Computed values

| Crystal | Case | Theory | Remark | Frequency below which phonons carry 50% of the heat [THz] | Mean free path below which phonons carry 50% of the heat [nm] |
|---|---|---|---|---|---|
| 3C-carborundum | Al at the C position, charge +3, 2 unpaired electrons, Al relaxed off the site, like an interstitial beside a vacancy, no free-carrier scattering, 1e20 defects/cm³, 300 K, relaxation-time approximation | r2SCAN + T-matrix and Boltzmann transport | this method missed its lab check on dopants that give free carriers; the defect's scattering is probably a little low; leaves out scattering by the defect's spin or reorientation; may not be converged in the phonon mesh | 1.9 | 3700 |